monoclinic (P21/c) Hf0.5Zr0.5O2 with Zn on 6.25% of the cation sites and compensating vacancies on 3.12% of the O sites, stress-free, one quasi-random Hf15Zr15Zn2O62 cell
functional: r2SCAN+rVV10
average Bader charge per Zn atom: 1.37 e
average Bader charge per Hf atom: 2.72 e
average Bader charge per Zr atom: 2.68 e
average Bader charge per O atom: -1.35 e

amorphous SiO₂ with a methylated surface, used as a model of SiOCH, having 2.8 Si-CH₃ and 1.4 OH per square nanometer, reaction O-H* + Hf(MeCp)2Me2 → O-Hf(MeCp)Me2* + MeCpH (Hf(MeCp)2Me2 = dimethylbis(methylcyclopentadienyl)hafnium), 1.45 nm² supercell
functional: rev-vdW-DF2//r2SCAN+rVV10
remark: not checked against measurements; one patch of a glass that a learned potential made; the slab may have a lower form
reaction energy with the products still adsorbed, referenced to the separated reactants: -0.88 eV
ΔEr for non-interacting reactants going to non-interacting products: -0.48 eV
desorption energy of the gaseous by-product: 0.40 eV

ferroelectric Pca2_1 ZrO₂(001) film sandwiched between Ta-terminated TaC(111) electrodes under short-circuit conditions, thickness: 8 cation planes, electrodes: TaC (B1) strained to the film, model: abrupt single-domain, P reference: cubic fluorite
functional: r2SCAN+rVV10
remark: not checked against measurements
lower principal misfit strain in the electrode fitted to the film (+ tensile, − compressive): -3.6 %
algebraically larger principal strain of the electrode made commensurate with the film (compression negative): -3.4 %

CoAl (space group Pm3̄m, #221), freestanding [111]-oriented nanowire, 1.06 nm in diameter,, Al₁₉Co₁₉ per period, 38 atoms in total
functional: r2SCAN on rescaled PBEsol geometries
remark: this method missed its lab check on elements' work functions
work function: 4.64 eV

amorphous indium gallium zinc oxide with an atomic ratio of In:Ga:Zn = 3:1:1, O atom (bonded to 2 In, 1 Ga and 1 Zn; 3.67 Å from the defect) at interstitial H (charge -1; as a hydroxyl; nearest metals In at 2.5 Å, Zn at 2.7 Å, In at 2.7 Å, In at 2.8 Å and Zn at 3.1 Å)
functional: LAK on r2SCAN geometries
remark: such values missed their lab check; a learned potential made the glass; it may ionize in a larger cell; metals trap two of the electrons, and in HSE06 such forms are almost never as stable as charge +1
C_Q(¹⁷O): 1.88 MHz

the reaction RuF3* → RuF2* + F* on Ru(0001)
functional: rev-vdW-DF2
remark: this method puts whole depositions too far uphill
ΔE_rxn (species adsorbed separately): 0.01 eV

HgIn (space group R3̄m, #166), geometry optimized at the r²SCAN level
functional: PBEsol + Boltzmann transport with a constant mean free path
remark: the same calculation in r2SCAN missed its lab check
single-band carrier concentration at 295 K from the absolute value of the mean RH: 14.5 ×10²² cm⁻³
295 K Hall mobility per nm of MFP: 0.516 cm²/(V s)

reaction Ti(CH3)Cl3* + SiH3* → Ti(CH3)Cl2* + SiH3Cl* on Si-terminated C49-TiSi2(021) (axes a < c < b)
functional: harmonic transition-state theory on r2SCAN+rVV10//rev-vdW-DF2
remark: the same calculation in rev-vdW-DF2 missed its lab check on barriers; the barrier may be too low, as DFT didn't follow the whole path; DFT didn't follow the whole path
base-10 logarithm of the per-site forward rate constant in s⁻¹ at 200 °C and unit coverages: -1.8
base-10 logarithm of the per-site forward rate constant in s⁻¹ at 300 °C and unit coverages: 0.3
base-10 logarithm of the per-site forward rate constant in s⁻¹ at 400 °C and unit coverages: 1.9

electron-attachment-induced cleavage of vapor-phase Si₂HCl₅ into neutral SiCl₃SiHCl and the atomic chlorine anion, parent molecule: pentachlorodisilane
functional: r2SCAN-D4//ωB97X-D3(BJ)
remark: not checked against measurements
thermochemical threshold at 0 K: 0.91 eV

bare (010) surface of NiSi (space group Pnma, b < a and b < c), O atom (in CO; bonded to C) of reacted Mo(CO)6 (split into C5MoO5 (on Ni and Si) and CO (on Ni)), adsorbate coverage of 0.89 per nm²
functional: r2SCAN ΔSCF on r2SCAN+rVV10 geometries
remark: not checked against measurements; the thin slab distorts; the surface is metastable, as it has a lower form; other products may be lower
core-level shift (CLS) of O 1s, after addition of the surface's pre-adsorption work function, with respect to O bound to C in the free hexacarbonylmolybdenum(0) molecule: -2.27 eV
initial-state part of the O 1s shift (relative to O bonded to C in gaseous hexacarbonylmolybdenum, after adding the adsorbate-free surface's work function): -0.14 eV
final-state (screening) part of the O 1s shift (relative to O bonded to C in gaseous hexacarbonylmolybdenum, after adding the adsorbate-free surface's work function): -2.13 eV

MoBr₂* on Mo(111)
functional: RPBE//rev-vdW-DF2
remark: the same calculation in rev-vdW-DF2 missed its lab check
E_f [reference phases: Mo(s), HBr(g), H₂(g)]: -3.77 eV

decomposition of surface-bound CCCC to surface CCC and a C adatom on Si-terminated tetragonal MoSi₂(112)
functional: harmonic transition-state theory on optB88-vdW//rev-vdW-DF2
remark: the same calculation in rev-vdW-DF2 missed its lab check on barriers; the surface itself rearranges
log10 of the reverse rate constant in s⁻¹ at 300 °C, per site at unit coverages: 0.8

atomistic model 2 of SiO₂ on the (001) surface of silicon, Si atom (bonded to 1 O at 1.65 Å and 3 Si at 2.32 to 2.41 Å; 4.0 Å from the defect's centre; 2.7 Å into the Si from the interface) at a regular Si-Si bond with added H (charge -1; 1.6 Å into the Si from the interface) in a stack
functional: r2SCAN ΔSCF on HSE06 geometries
remark: atoms' shifts narrowly missed their lab check; one small model of the interface; the frozen core made Si's shifts 12% too large in test molecules
ΔEB(Si 2p) relative to the same atom in the defect-free system: -0.68 eV

single Sn adatom on free-standing monolayer h-BN containing a B monovacancy with its 3 edge atoms substituted by O, adatom at its binding site
functional: r2SCAN+rVV10
net Bader charge of Sn: 0.06 e
Hirshfeld moment on Sn: 1.69 Bohr magnetons
net spin magnetization: 2 Bohr magnetons
nearest-neighbour Sn–O distance: 2.95 Å

O vacancy with added H near the amorphous HfO₂/amorphous In₃GaZn₂O₈ interface, depth in a-In₃GaZn₂O₈ = 0.5 Å, relative to interface 1
functional: HISS
remark: one site in one model; the passivant doesn't stay bonded at the defect; the same calculation in HSE06 missed its lab check
(+3/+1) charge transition level above the VBM of amorphous In₃GaZn₂O₈: 2.18 eV

amorphous MoO₃ with 4.1 OH/nm² (model of the native oxide on Mo), reaction O-H* + HfCl4 → O-HfCl3* + HCl at a full inhibitor layer of 3-hexyne (bound by hexyne + H* → C6H11*; 2.7 per nm²), 1.46 nm² supercell
functional: rev-vdW-DF2//r2SCAN+rVV10
remark: not checked against measurements; one patch of a glass that a learned potential made
ΔEr for non-interacting reactants going to non-interacting products: 0.62 eV

amorphous InGaZnO4 of low density (5.24 g/cm³), O atom (neighbours Ga at 1.83 Å (which has 4 O), Ga at 1.89 Å (4 O), Zn at 1.94 Å (4 O)), defect-free, quenched sample 4, 1 eV broadening, energy scale calibrated to ZnO's measured peak
functional: LAK with a full core hole on r2SCAN geometries
remark: not checked against measurements; a learned potential made the glass
σ_abs at the only O K-edge peak: 1.10 Mb

clean Si(001)-(2×1) with one top-layer As neighbour that is not bonded to the reaction site, at the nearest like site, reaction GeH4(g) → GeH3* + H* (dissociative adsorption) at the two atoms of one dimer (bare Si and bare Si), 2.36 nm² surface cell
functional: transition-state theory on RPBE//r2SCAN+rVV10
remark: r2SCAN+rVV10 missed its lab check on barriers
log₁₀ of the rate of crossing the barrier from the gas, per free site, in s⁻¹, at p = 1 Torr and T = 400 °C: -0.2
log₁₀ of the rate of crossing the barrier from the gas, per free site, in s⁻¹, at p = 1 Torr and T = 600 °C: 0.6
log₁₀ of the rate of crossing the barrier from the gas, per free site, in s⁻¹, at p = 1 Torr and T = 800 °C: 1.1
log₁₀ of the rate of crossing the barrier from the gas, per free site, in s⁻¹, at p = 1 Torr and T = 1000 °C: 1.5

bare Si(100), with buckled dimers (p(2×2)), surface Si atom (bonded to 3 Si, and to N of the adsorbate; 1.5 Å below the adsorbate-free surface's top heavy atom) beside reacted NF3 (split into N (on Si) and 3 × F (on Si)), coverage 0.85 per nm²
functional: r2SCAN on r2SCAN+rVV10 geometries
remark: other products may be lower
initial-state Bader charge of Si (no core hole): 0.81 e
Bader charge on Si in the core-hole state, including the charge of the hole: -0.37 e

HfO2 (space group Pca21), Ti on Hf's site, net spin 1 μB at charge -1 and 2 μB at charge -2
functional: HISS
remark: such values missed their lab check
emission linewidth at 0 K for hole capture by the -2 charge state: 0.60 eV

NbBe₃ (space group R3̄m, #166), geometry optimized at the r²SCAN level
functional: r2SCAN + Boltzmann transport with a constant mean free path
remark: not checked against measurements
three-axis-averaged transverse orbital Δρ/ρ(0) at Bℓ = 100 T nm (ℓ the mean free path): 1.8 %
three-axis-averaged transverse orbital Δρ/ρ(0) at Bℓ = 1000 T nm (ℓ the mean free path): 60 %
three-axis-averaged longitudinal orbital magnetoresistance at Bλ = 100 T·nm: 1.1 %
three-axis-averaged longitudinal orbital magnetoresistance at Bλ = 1000 T·nm: 27 %

amorphous In-Ga-Zn oxide (In:Ga:Zn = 10:1:1), O atom (bonded to 3 In and 1 Ga at 1.99 to 2.46 Å), defect-free, quenched sample 3
functional: HSE06 on r2SCAN geometries
remark: such values missed their lab check; a learned potential made the glass
C_Q(¹⁷O): 1.28 MHz

bare monoclinic ZrO2(-111), surface Zr atom (bonded to 6 O, and to O of the adsorbate; 1.0 Å below the adsorbate-free surface's top heavy atom; one of 2 alike) beside intact adsorbed acetylacetone (enol), coverage 0.75 per nm²
functional: r2SCAN+rVV10
remark: at best metastable, as a reacted form is lower
minimum Zr–O bond length: 2.11 Å
longest Zr–O bond length: 2.31 Å
length of the Zr-O bond to the adsorbed species: 2.07 Å

RuAl(110) slab with one C atom substituted at the Al site 4.2 Å below its Al/Ru-terminated surface, C displaced from the lattice site after relaxation
functional: BEEF-vdW on rescaled rev-vdW-DF2 geometries
remark: the same calculation in rev-vdW-DF2 missed its lab check on pure metals
energy cost of replacing one aluminum atom by carbon, relative to gaseous CH₄ less 2 H₂ and to solid aluminum: 4.95 eV